We ran LAK on tetragonal Zn2SiGeSb4 (I-4, no. 82) (remark: doubtful: it includes the strain energy of another functional's geometry) and found that its ΔE_mix vs. I-42d ZnGeSb2 and I-42d ZnSiSb2 is 0.214 meV atom⁻¹.